At the LDA level, the (010) surface plane of orthorhombic Pb₂ZrTiO₆ (PZT 50/50) (space group Amm2, no. 38) (8.0 Å slab) (remark: doubtful: it includes the strain energy of another functional's geometry) shows a γ_surf of 1.1 J/m2. At the LDA level, orthorhombic Co₂Cu₂Al (110) (space group Imm2, no. 44) (6.2 Å slab) (remark: doubtful: it includes the strain energy of another functional's geometry) shows a γ_surf of 2.2 J/m2. According to PBEsol, rhombohedral In₃GaAlP₅ (112̄0) (space group R3m, no. 160) (4.0 Å slab) has a γ_surf of 0.6 J/m2. At the revTPSS level, the (10-10) surface of w-BN (space group P63mc) (4.4 Å film) (remark: doubtful: it includes the strain energy of another functional's geometry) shows a γ_surf of -0.1 J/m2. According to PET-OMat-S (machine-learned potential), trigonal InGaAlAs₃ (112̄0) (space group P3m1, no. 156) (8.2 Å slab) has a γ_surf of 0.5 J/m2. At the PBE level, the (10-10) surface of TaSiC2 (space group P63mc) (8.4 Å film) shows a γ_surf of 1.6 J/m2. According to LDA, the (11-20) surface of Sn5C4Ge (space group R3m) (3.7 Å film) (remark: doubtful: it includes the strain energy of another functional's geometry) has a γ_surf of 1.0 J/m2. At the SCAN level, zinc-blende beryllium sulfide (110) (10.3 Å slab) (remark: doubtful: it includes the strain energy of another functional's geometry) shows a γ_surf of 0.7 J/m2. According to PBE, monoclinic GaAlO₃ (001) (space group C2/m, no. 12) (5.6 Å slab) (remark: doubtful: it includes the strain energy of another functional's geometry) has a γ_surf of 0.9 J/m2. At the LDA level, rhombohedral ordered ZnS₀.₅Se₀.₅ (112̄0) (space group R3m, no. 160) (3.9 Å slab) (remark: doubtful: it includes the strain energy of another functional's geometry) shows a γ_surf of 0.6 J/m2. At the PBE level, monoclinic Bi₃SbSe₂Te₄ (010) (space group Cm, no. 8) (4.3 Å slab) (remark: doubtful: it includes the strain energy of another functional's geometry) shows a γ_surf of 0.3 J/m2. At the PET-OMat-S (machine-learned potential) level, cubic MoCoSi (110) (space group F4̄3m, no. 216) (9.7 Å slab) shows a γ_surf of 1.9 J/m2. At the PBE level, the (110) surface plane of orthorhombic tridymite (silica) (space group C222₁, no. 20) (13.2 Å slab) shows a γ_surf of 1.7 J/m2. As measured, SiO2 (amorphous) has a mean surface energy of 0.259 J/m² (296 K, surface in air, HF solution calorimetry). According to MACE-MPA-0 (machine-learned potential), orthorhombic La₂Ni₂Ga₃Al (100) (space group Cmmm, no. 65) (8.5 Å slab) has a γ_surf of 1.1 J/m2. At the PET-MAD-S 1.6 (machine-learned potential) level, trigonal MgCdZn₂S₄ (112̄0) (space group P3m1, no. 156) (4.0 Å slab) shows a γ_surf of 0.4 J/m2. At the r2SCAN level, rhombohedral TiTaCN (112̄0) (space group R3m, no. 160) (9.2 Å slab) shows a γ_surf of 3.1 J/m2.